Calculated properties

AgSr4 [#87], (001) face, t_film = 4.0 Å
functional: r2SCAN+D3(BJ)
remark: doubtful
work function φ: 2.62 eV

Zr3N [#167], (11-20) face, t_film = 14.0 Å
functional: PBEsol
work function φ: 3.16 eV

Co2CaSiGe [#107], Sn_Si, on 1 of 5 sublattice sites
functional: r2SCAN
lattice parameter a: 3.936 Å
cell parameter along the c axis: 10.22 Å
avg. dopant–NN distance (4 neighbors): 2.453 Å
relative change in volume per atom: 3.309 %

Bi2Ni4Sb2AsP3 [#1]
functional: r2SCAN
electronic DOS in a window of about ±0.4 eV centered on the Fermi energy: 0.374 states/eV per atom
enthalpy of mixing ΔH_mix from the P21 end members Ni2BiSbAs2 and Ni2BiSbP2: 7.756 meV per atom